Simulation summary

La2ScAg (P4mm), (110) surface, 5.0 Å film; HSE06; theoretical VBM–CBM gap: 0.00 eV
RhCo$_{3}$ (#221); r²SCAN (remark: doubtful); formation energy: -0.02 eV atom⁻¹
TiCo2Se3 (P21/m), neutral Li interstitial, 24-atom cell, from the pure elements; r2SCAN+rVV10; defect formation enthalpy ΔH$_{f}$: -1.68 eV
CoNi$_{2}$ (#164), (0001) slab, d$_{slab}$ = 18.0 Å; r²SCAN; electronic density of states near the Fermi level (within about 0.2 eV): 0.981 states/eV per atom; spin polarization around the Fermi energy: -71.23 %; maximum site-projected spin moment: 1.915 Bohr magnetons
Sc$_{3}$Ga$_{2}$N$_{5}$ (#71), (0 1 0) slab, d$_{slab}$ = 8.9 Å; LDA; theoretical smallest direct gap: 0.780 eV
YZrGe (P4/nmm), (100) surface, 8.3 Å film; PBEsol; electronic density of states near the Fermi level (within about 0.2 eV): 1.041 states/eV per atom
GaAl2As3 (P63mc); HSE06; theoretical VBM–CBM gap: 1.86 eV
Ba$_{2}$As (#225), (1 1 0) slab, d$_{slab}$ = 16.4 Å; MACE-MPA-0 (machine-learned potential); surface energy: 0.31 J/m^2